First-principles data

Formula & Symmetry & System & Theory & Remark & ¹⁷⁷Hf isotropic hyperfine parameter a$_{iso}$ [MHz] & ¹⁷⁷Hf anisotropic hyperfine parameter b (A∥ = a + 2b) [MHz] \\
\hline
monoclinic HfO2 & P21/c & W on Hf's site next to a vacancy of Hf, charge -1, spin 1/2, about C1 symmetry, nucleus: Hf with 7 O at 2.05 to 2.26 Å, 3.63 Å from the atom with the most spin & HSE & this charge is never the stable one; the isotropic part lacks core polarization & -1.63 & 0.09 \\
HfZrO$_4$ & Pc, #7 & pair made of Al replacing Hf and Ti replacing Hf, polar orthorhombic phase, Hf and Zr in alternate (001) planes, charge 0, spin 1/2, about C1 symmetry, nucleus: Hf with 7 O at 2.05 to 2.30 Å, 3.61 Å from the atom with the most spin & HSE & a lower, rearranged state exists; the isotropic part lacks core polarization & -7.24 & 0.39 \\